| Compound | Space group | Case | Method | Energy relative to the unstrained structure [meV atom⁻¹] | Mean in-plane normal stress in the tension-positive convention [GPa] |
|---|---|---|---|---|---|
| zinc-blende indium monoantimonide | - | -1% isotropic strain within the (111) plane | PBE+D4 | 1.861 | -0.875 |
| ordered Hf0.25Zr0.25Ti0.5O2 | Pmmm, orthorhombic | +2% biaxial strain parallel to (001), zero out-of-plane strain | PET-OMat-S (machine-learned potential) | 15.89 | 10.21 |